## amorphous indium gallium zinc oxide with an atomic ratio of In:Ga:Zn = 1:3:6, O atom (neighbours Zn at 2.04 Å (which has 5 O), Zn at 2.07 Å (4 O), In at 2.08 Å (5 O), Zn at 2.15 Å (4 O); 2.41 Å from the defect) at an O vacancy (charge +2; the missing O was bonded to 1 In and 3 Zn; nearest metals Zn at 2.2 Å, Zn at 2.2 Å, Zn at 2.3 Å, In at 2.4 Å and Zn at 3.0 Å)
r2SCAN with a full core hole results
remark: such values missed their lab check; a learned potential made the glass; includes a lasting rearrangement of the glass
O K-edge NEXAFS onset shift referenced to the same atom without the defect: -0.10 eV
O K-edge XANES centroid shift (same atom, with defect minus without): 0.24 eV